Calculated properties

At the rev-vdW-DF2 on r2SCAN+rVV10 geometries level, single Sn atom on freestanding pristine monolayer 1H-MoTe2 (remark: the same calculation in r2SCAN+rVV10 missed its lab check; the top is a crossing of two electronic states) shows a transition-state energy for penetration relative to the free atom of 1.24 eV.
According to rev-vdW-DF2 on r2SCAN+rVV10 geometries, one Mg atom on free-standing monolayer InSe with one Se vacancy in the upper face (remark: the same calculation in r2SCAN+rVV10 missed its lab check) has a transition-state energy for penetration relative to the free atom of -0.10 eV and an energy difference between the penetration transition state and an adatom on the pristine sheet, positive if the transition state is higher of 0.25 eV.
According to RPBE on r2SCAN+rVV10 geometries, Cu/1H-MoS2 free-standing monolayer with a four-S vacancy cluster made of two adjacent empty columns (one Cu atom) (remark: the same calculation in r2SCAN+rVV10 missed its lab check) has a transition-state energy for penetration relative to the free atom of -0.55 eV and an energy difference between the penetration transition state and an adatom on the pristine sheet, positive if the transition state is higher of 0.22 eV.
According to r2SCAN+rVV10, one Ta atom on free-standing pristine monolayer 1H-MoTe2 (remark: this method missed its lab check; the top is a crossing of two electronic states) has a transition-state energy for penetration relative to the free atom of -2.03 eV and an energy change on moving one Ta atom from the bulk to the transition state for crossing the sheet of 6.27 eV.
According to HSE06+rVV10 on r2SCAN+rVV10 geometries, Ir adatom on free-standing graphene with a H-passivated six-atom pore (one ring missing), one H on each of the 6 rim atoms (remark: the same calculation in r2SCAN+rVV10 missed its lab check) has a transition-state energy for penetration relative to the free atom of -1.43 eV and an energy difference between the penetration transition state and an adatom on the pristine sheet, positive if the transition state is higher of -0.25 eV.
At the rev-vdW-DF2 on r2SCAN+rVV10 geometries level, single Re atom on freestanding 1T-PtSe2 monolayer with one Se vacancy in the top Se layer (remark: the same calculation in r2SCAN+rVV10 missed its lab check; a second code binds it more weakly) shows a transition-state energy for penetration relative to the free atom of -3.46 eV.
At the RPBE-D3(0) on r2SCAN+rVV10 geometries level, one oxygen atom on suspended graphene containing a single carbon vacancy (remark: r2SCAN+rVV10 missed the one such barrier measured; the top is no saddle, but the path's highest minimum; partly strain, at r2SCAN+rVV10's lattice constant) shows a transition-state energy for permeation relative to the free atom of -7.23 eV, an energy relative to ½ O2 (at the transition state for passing through) of -4.35 eV and an energy relative to an adatom on the pristine sheet (at the transition state for passing through) of -5.41 eV.
At the r2SCAN+rVV10 level, single Hf atom on free-standing ML 1T-PtSe2 with a top-bottom Se vacancy pair at the shortest possible separation (remark: this method missed its lab check) shows a transition-state energy for penetration relative to the free atom of -7.42 eV and an energy change on moving one Hf atom from the bulk to the transition state for crossing the sheet of -0.73 eV.
At the RPBE on r2SCAN+rVV10 geometries level, one V atom on free-standing pristine monolayer 1H-WSe2 (remark: the same calculation in r2SCAN+rVV10 missed its lab check; the top is a crossing of two electronic states) shows a transition-state energy for penetration relative to the free atom of 0.05 eV.
At the r2SCAN+rVV10 level, Ru adatom on free-standing h-BN monolayer containing a four-atom nanopore (one N and its three nearest neighbours) with one H attached to each of its 6 rim atoms (remark: this method missed its lab check) shows a transition-state energy for penetration relative to the free atom of -0.03 eV, an energy change on moving one Ru atom from the bulk to the transition state for crossing the sheet of 6.64 eV and an energy difference between the penetration transition state and an adatom on the pristine sheet, positive if the transition state is higher of 0.85 eV.
According to rev-vdW-DF2 on r2SCAN+rVV10 geometries, Se/SiO2 (one atom on a pristine free-standing hexagonal bilayer) (remark: r2SCAN+rVV10 missed the one such barrier measured; partly strain, at r2SCAN+rVV10's lattice constant) has a transition-state energy for permeation relative to the free atom of 0.78 eV.
At the HSE06+rVV10 on r2SCAN+rVV10 geometries level, one Ti atom on free-standing monolayer h-BN with a six-atom hole (one ring) whose 6 rim atoms each carry one H (remark: the same calculation in r2SCAN+rVV10 missed its lab check; an electronic state is unsure) shows a transition-state energy for penetration relative to the free atom of -0.02 eV and an energy difference between the penetration transition state and an adatom on the pristine sheet, positive if the transition state is higher of 0.67 eV.
At the r2SCAN+rVV10 level, one Ti atom on free-standing pristine monolayer GaS (remark: this method missed its lab check; the highest hop lies on one face, not in the crossing) shows a transition-state energy for penetration relative to the free atom of -1.18 eV and an energy change on moving one Ti atom from the bulk to the transition state for crossing the sheet of 3.70 eV.
At the r2SCAN+rVV10 level, an isolated Mg atom on unsupported graphene with a divacancy whose rim has 4 C sites occupied by O (remark: this method missed its lab check; the top is a crossing of two electronic states; may not be converged) shows a transition-state energy for penetration relative to the free atom of -0.68 eV, an energy change on moving one Mg atom from the bulk to the transition state for crossing the sheet of 1.13 eV and an energy difference between the penetration transition state and an adatom on the pristine sheet, positive if the transition state is higher of -0.54 eV.
According to RPBE on r2SCAN+rVV10 geometries, one Sn atom on free-standing graphene with a four-atom hole (one C and its three neighbours) (remark: the same calculation in r2SCAN+rVV10 missed its lab check; a lower path may be missing) has a transition-state energy for penetration relative to the free atom of 0.87 eV and an energy difference between the penetration transition state and an adatom on the pristine sheet, positive if the transition state is higher of 0.85 eV.
At the RPBE on r2SCAN+rVV10 geometries level, single Ti atom on freestanding 1T-ZrS2 monolayer with one S vacancy in the top S layer (remark: the same calculation in r2SCAN+rVV10 missed its lab check; may not be converged) shows a transition-state energy for penetration relative to the free atom of -2.95 eV and an energy difference between the penetration transition state and an adatom on the pristine sheet, positive if the transition state is higher of 1.64 eV.
According to rev-vdW-DF2 on r2SCAN+rVV10 geometries, one Zr atom on free-standing pristine monolayer 1H-MoSe2 (remark: the same calculation in r2SCAN+rVV10 missed its lab check) has a transition-state energy for penetration relative to the free atom of -2.35 eV.
At the r2SCAN+rVV10 level, one O atom on free-standing pristine monolayer h-BN (remark: r2SCAN+rVV10 missed the one such barrier measured; bonds of the sheet break open) shows a transition-state energy for permeation relative to the free atom of 2.16 eV and an energy relative to ½ O2 (at the transition state for passing through) of 4.97 eV.
At the r2SCAN+rVV10 level, single Cu atom on Se-deficient freestanding monolayer 1H-WSe2, one Se atom removed from the top surface (remark: this method missed its lab check; the path crosses beside the opening) shows a transition-state energy for penetration relative to the free atom of 0.33 eV, an energy change on moving one Cu atom from the bulk to the transition state for crossing the sheet of 4.47 eV and an energy difference between the penetration transition state and an adatom on the pristine sheet, positive if the transition state is higher of 1.65 eV.
According to r2SCAN+rVV10, single W atom on freestanding 1T-PtSe2 monolayer with one Se vacancy in the top Se layer (remark: this method missed its lab check; may not be converged) has a transition-state energy for penetration relative to the free atom of -2.55 eV and an energy change on moving one W atom from the bulk to the transition state for crossing the sheet of 5.80 eV.
At the r2SCAN+rVV10 level, one Y atom on free-standing pristine monolayer GaS (remark: this method missed its lab check) shows a transition-state energy for penetration relative to the free atom of -1.16 eV and an energy change on moving one Y atom from the bulk to the transition state for crossing the sheet of 3.18 eV.
At the r2SCAN+rVV10 level, single Zr atom on freestanding 1T-SnS2 monolayer with one S vacancy in the top S layer (remark: this method missed its lab check; may not be converged; the highest hop lies on one face, not in the crossing) shows a transition-state energy for penetration relative to the free atom of -5.91 eV, an energy change on moving one Zr atom from the bulk to the transition state for crossing the sheet of 0.04 eV and an energy difference between the penetration transition state and an adatom on the pristine sheet, positive if the transition state is higher of 0.21 eV.
At the r2SCAN+rVV10 level, one Na atom on free-standing monolayer 1T-ZrS2 with two S vacancies, one in each face and as close as they can be (remark: this method missed its lab check; the empty opening is metastable) shows a transition-state energy for penetration relative to the free atom of -0.30 eV, an energy change on moving one Na atom from the bulk to the transition state for crossing the sheet of 0.83 eV and an energy difference between the penetration transition state and an adatom on the pristine sheet, positive if the transition state is higher of 2.32 eV.
According to r2SCAN+rVV10, one C atom on free-standing monolayer h-BN with a divacancy (remark: r2SCAN+rVV10 missed the one such barrier measured; the top is a crossing of two spin states, not a saddle) has a transition-state energy for permeation relative to the free atom of -8.62 eV.
At the HSE06+rVV10 on r2SCAN+rVV10 geometries level, single Ti atom on free-standing ML 1T-HfS2 with a top-bottom S vacancy pair at the shortest possible separation (remark: the same calculation in r2SCAN+rVV10 missed its lab check; the highest hop lies on one face, not in the crossing) shows a transition-state energy for penetration relative to the free atom of -2.57 eV and an energy difference between the penetration transition state and an adatom on the pristine sheet, positive if the transition state is higher of 1.22 eV.
According to RPBE on r2SCAN+rVV10 geometries, single Nb adatom on a free-standing h-BN monolayer containing a single N vacancy (remark: the same calculation in r2SCAN+rVV10 missed its lab check) has a transition-state energy for penetration relative to the free atom of -0.72 eV and an energy difference between the penetration transition state and an adatom on the pristine sheet, positive if the transition state is higher of -0.26 eV.
According to HSE06+rVV10 on r2SCAN+rVV10 geometries, Ca single atom on pristine 1T-phase PtSe2 monolayer, free-standing (remark: the same calculation in r2SCAN+rVV10 missed its lab check; may not be converged) has a transition-state energy for penetration relative to the free atom of 0.12 eV.
According to RPBE on r2SCAN+rVV10 geometries, single Mn atom on unsupported 1H-phase MoSe2 monolayer with a Mo vacancy and three of the Se atoms bonded to it also missing, cut from the upper face (remark: the same calculation in r2SCAN+rVV10 missed its lab check; the top is a crossing of two electronic states) has a transition-state energy for penetration relative to the free atom of -3.74 eV and an energy difference between the penetration transition state and an adatom on the pristine sheet, positive if the transition state is higher of -3.57 eV.
At the r2SCAN+rVV10 level, Rh adatom on free-standing graphene with a F-passivated six-atom pore (one ring missing), one F on each of the 6 rim atoms (remark: this method missed its lab check) shows a transition-state energy for penetration relative to the free atom of -0.26 eV, an energy change on moving one Rh atom from the bulk to the transition state for crossing the sheet of 5.52 eV and an energy difference between the penetration transition state and an adatom on the pristine sheet, positive if the transition state is higher of 1.13 eV.
At the r2SCAN+rVV10 level, W single atom on pristine 2D hexagonal bilayer SiO2, free-standing (remark: this method missed its lab check; the top is a crossing of two electronic states) shows a transition-state energy for penetration relative to the free atom of 1.16 eV and an energy change on moving one W atom from the bulk to the transition state for crossing the sheet of 9.52 eV.
At the HSE06+rVV10 on r2SCAN+rVV10 geometries level, single Hf adatom on a free-standing h-BN monolayer containing a single N vacancy (remark: the same calculation in r2SCAN+rVV10 missed its lab check; the highest hop lies on one face, not in the crossing) shows a transition-state energy for penetration relative to the free atom of -1.88 eV and an energy difference between the penetration transition state and an adatom on the pristine sheet, positive if the transition state is higher of -1.10 eV.
According to RPBE on r2SCAN+rVV10 geometries, Cr/1H-MoS2 free-standing monolayer with one S2 double vacancy, both S atoms of a column removed (one Cr atom) (remark: the same calculation in r2SCAN+rVV10 missed its lab check; the top is a crossing of two electronic states) has a transition-state energy for penetration relative to the free atom of 0.72 eV and an energy difference between the penetration transition state and an adatom on the pristine sheet, positive if the transition state is higher of 1.56 eV.